First-principles data

crystal & space group & case & theory & remark & result \\
\hline
hexagonal MoTe$_{2}$ & P-6m2, No. 187 & 2D sheet, 1-layer slab & GLLB-SC & - & CBM effective mass 0.51 m_e \\
CoAuAgSn2 & P3m1 & neutral Au vacancy, 30-atom cell & DFT-PBEsol & - & average DOS within approximately ±0.4 eV of the Fermi level 0.484 states/eV per atom; largest atomic spin magnetic moment 0.000 μ_B \\
AlHfNbO6 & P42nm & (100) surface, 4.7 Å film & DFT-HSE06 & - & calculated min. direct gap 4.992 eV \\
cubic Ba$_{4}$SrB$_{3}$N$_{6}$ & Im-3m, No. 229 & neutral O interstitial defect, calculated in a cell of 28 atoms & DFT-PBEsol & - & average DOS within approximately ±0.4 eV of the Fermi level 0.000 states/eV per atom \\
cubic TaV$_{2}$Ru (110) & F-43m, No. 216 & 8.6 Å thick film & DFT-PBEsol & - & E$_{vac}$ − E$_{F}$ 4.71 eV \\
hexagonal AgCu$_{6}$In & P-6m2, No. 187 & Mn dopant on a Cu site (site 1 of 2), 1/18 substitution & DFT-HSE06 & doubtful: it includes the strain energy of another functional's geometry & ΔE$_{sub}$ 0.09 eV \\
ZrV2 & P63/mmc & (10-10) surface, 8.9 Å film & HSE12s & - & average DOS within approximately ±0.2 eV of the Fermi level 1.091 states/eV per atom \\
tetragonal La$_{3}$PtTe$_{2}$ (100) & I4/mmm, No. 139 & 4.5 Å thick film & DFT-r2SCAN & - & surface formation energy 0.77 J/m² \\
rhombohedral Hf$_{2}$Zr$_{2}$VN$_{5}$ & R-3m, No. 166 & B dopant on a N site (next to 3 Hf and 3 Zr), 1/20 substitution & DFT-PBEsol & doubtful: the cells may differ in a second way, such as a distortion that only some of them made, so their differences needn't come from the stated change & average DOS within approximately ±0.4 eV of the Fermi level 0.363 states/eV per atom \\
B2 CoGa & Pm-3m, No. 221 & Ca dopant on a Ga site, 6.25% Ca doping & optB88-vdW & - & average DOS within approximately ±0.4 eV of the Fermi level 0.569 states/eV per atom \\
orthorhombic ordered Ba$_{2}$PdTe$_{0.5}$S$_{0.5}$ & Imma, No. 74 & - & PET-OMAD-S+D3(BJ) (machine-learned potential) & - & enthalpy of formation -1.03 eV per atom \\
tetragonal Au$_{2}$Ag$_{3}$ & I4/mmm, No. 139 & Zn dopant on an Ag site (next to 4 Ag and 8 Au), 1/15 substitution & vdW-DF-cx & doubtful: it includes the strain energy of another functional's geometry & ΔE$_{sub}$ -0.38 eV \\